Calculated properties

When LiBa2PaS5 [Cmc21, orthorhombic] is calculated with r2SCAN+rVV10, the Li–S nearest-neighbor distance is 2.33 Å, the Pa–S nearest-neighbor distance is 2.53 Å and the Ba–S nearest-neighbor distance is 3.01 Å.
When RhIr [I41/amd, tetragonal] is calculated with r2SCAN meta-GGA, the Rh–Ir nearest-neighbor distance is 2.70 Å.
We ran r2SCAN meta-GGA on CaCdSnO4 [Imma, orthorhombic] and found that its Sn–O nearest-neighbor distance is 2.04 Å, its Ca–O nearest-neighbor distance is 2.20 Å and its Cd–O nearest-neighbor distance is 2.28 Å.
When ZnIn5Se8 [F-43m] is calculated with r2SCAN+rVV10, the Zn–Se nearest-neighbor distance is 2.51 Å and the In–Se nearest-neighbor distance is 2.61 Å.